Calculated properties

Task: estimate the harmonic transition-state theory on rev-vdW-DF2 result for decomposition of adsorbed CCHCHC(C)CCHO to adsorbed CCHCHC(C)C and adsorbed HCO on the Ru(0001) surface (remark: this method missed its lab check on barriers).
Answer: base-10 logarithm of the forward reaction rate constant in s⁻¹ at 200 °C 4.9, base-10 logarithm of the forward reaction rate constant in s⁻¹ at 300 °C 6.3, base-10 logarithm of the forward reaction rate constant in s⁻¹ at 400 °C 7.3 and log10 of the reverse rate coefficient in s⁻¹ per surface site at 300 °C, for unit coverages of the reacting species 7.2

Task: estimate the harmonic transition-state theory on optB88-vdW//rev-vdW-DF2 result for the reaction CH3C(CH2)CH2* + O* → CH3C(CH)CH2* + OH* on the Mo(110) surface (remark: the same calculation in rev-vdW-DF2 missed its lab check on barriers).
Answer: lg(k_f/s⁻¹) at 200 °C, site-normalised, unit coverages -1.1, lg(k_f/s⁻¹) at 300 °C, site-normalised, unit coverages 1.4, lg(k_f/s⁻¹) at 400 °C, site-normalised, unit coverages 3.1 and log10 of the reverse rate coefficient in s⁻¹ per surface site at 300 °C, for unit coverages of the reacting species 7.8